LDA run on polar o-ZrO2 with 6.25% of the cations replaced by Ti, (111) film, -1% biaxial strain, Zr30Ti2O64 SQS cell, homogeneous polarization switching with polar and spacer layers interchanged (remark: not checked against measurements) finished: ΔEsw (switching barrier) = 38.4 meV per formula unit, energy of the switched state relative to the initial state, with the dopant sites unchanged = 0.0 meV per formula unit, spontaneous polarisation along c, taken as half the switched charge = 59.6 μC/cm²
ωB97M-V//ωB97X-D3(BJ) run on gaseous CuF2, name: copper difluoride finished: energy change on structural relaxation of the anion after vertical electron attachment = -0.07 eV
PBEsol run on Pt(111)/a-SiO2/Pt(111) sandwich structure, interface no. 1 (remark: one small model of the interface; the same calculation in HSE06 failed its lab check on electron barriers) finished: hole Schottky barrier height at the metal/oxide interface = 2.49 eV
transition-state theory on HSE06-D3(BJ)//r²SCAN+rVV10 run on amorphous SiO2 with 4.1 OH/nm², reaction Ru(C6H6)(chd) → Ru(C6H6)* + chd (Ru(C6H6)(chd) = (benzene)(1,3-cyclohexadiene)ruthenium) at a full inhibitor layer of acetic acid (bound by AcOH + OH* → C2H3O2* + H2O; 3.4 per nm²), less one molecule per cell,, 1.45 nm² periodic slab, gas held at 10 Pa (remark: not checked against measurements; from a constrained structure, not a true saddle; one patch of a glass that a learned potential made; the constraint may raise the top; the slab has a lower form; the true top may be higher; with estimated vibrations) finished: lg(k/s⁻¹) for the reaction starting from the adsorbed state, 250 °C = -17.4
HSE06 run on self-trapped holes (a peroxide at charge +2) in amorphous Ga-Zn oxide (Ga:Zn = 1:1), on atoms within a few Å of an O site at the top of the valence band, originally bonded to Zn at 1.90 Å, Zn at 1.91 Å, Zn at 1.93 Å (remark: a learned potential made the glass; not checked against measurements, and a related check on crystals missed; one site in one model) finished: transition level ε(2+/0) measured down from the CBM = 2.22 eV, transition level ε(2+/0) measured from the VBM = 0.75 eV
r²SCAN+rVV10 run on F-terminated α-Al2O3(0001) (15.3 F/nm²), top Al atom (originally bonded to 3 O and 3 F) carrying 2 NH3, cell area 1.37 nm² finished: q_Bader(Al) = 2.61 e, sum of the Bader charges of the ligands = 0.10 e, outward relaxation of the Al atom = 1.63 Å, d_min(Al–surface) = 1.70 Å, residual coordination number of the Al atom to the surface = 3
ωB97X-D3(BJ) run on oxidative addition Ru(CH2CHCH2)2(g) + H2(g) → RuH2(CH2CHCH2)2(g) finished: molar entropy of the transition structure for elementary step 2 of 2 on the singlet PES relative to the separated reactants (298 K, 1 bar) = -121.7 J/(mol K), zero-point vibrational energy (ZPVE) of the transition state relative to the separated reactants for singlet step 2 of 2 = 15.8 kJ/mol
harmonic transition-state theory on rev-vdW-DF2 run on the reaction Pt(CH3)2* → Pt(CH3)* + CH3* on Si-terminated PtSi(011) (axes b < a < c) (remark: this method missed its lab check on barriers; a pose with a barely broken bond is lower; the barrier may be too low, as DFT didn't follow the whole path; an earlier saddle may be higher) finished: log10 of the rate constant of the forward reaction in s⁻¹ at 200 °C = 12.8, log10 of the rate constant of the forward reaction in s⁻¹ at 300 °C = 12.8, log10 of the rate constant of the forward reaction in s⁻¹ at 400 °C = 12.8